Simulation summary

Ni₃Pt₀.₅Al₀.₅ (space group Pm3̄m), random-alloy phase by r²SCAN -> mean nearest neighbour distances (Ni–Pt) 2.55 Å, mean nearest neighbour distances (Ni–Al) 2.51 Å
Sr₆SeS₅ (space group C2/m), vacant S site (Vac_{S}), site 4g at 0 0.33 0 by HSE06 (remark: further charges may be stable) -> transition level above valence band (+2/+1) 1.70 eV, transition level below conduction band (+2/+1) 1.66 eV, transition level above valence band (+1/0) 2.84 eV, transition level below conduction band (+1/0) 0.51 eV
anatase TiO₂ (space group I4₁/amd), Al–Mg defect pair (Al_{Ti}–Mg_{Ti}) by r²SCAN (remark: the host may rearrange around Al_Ti–Mg_Ti(0)) -> transition level above valence band (0/-3) 0.67 eV
(111) fluorite-type PtSn₂ surface, top layer Sn, then Pt by r²SCAN -> surface energy 0.56 J/m2